Simulation summary

Crystal; Symmetry; Case; Functional; Remark; Result
LuVN2 (lutetium vanadium nitride); P6_3/mmc; -; WC; -; calculated energy band gap 0.0 eV
Ag2FeCuP2O8; P-4; +3% uniaxial strain along [001], other dimensions held; revPBE0; doubtful: it relaxed to a cell whose proportions differ from the given one's by over 8%; "highest spin magnetic moment among all atomic sites 3.562 μ_B; E_strain 1.972 meV atom⁻¹; uniaxial stress σ (positive in tension) 1.468 GPa"
YFe2CoC (yttrium iron cobalt carbide); P4/mmm; -; r2SCAN; doubtful: two programs disagree under PBEsol; DOS within ~0.2 eV of E_F 0.819 states/eV per atom
HfPt2Se6; C2/m; -; rev-vdW-DF2; doubtful; 589 nm extinction coefficient 2.029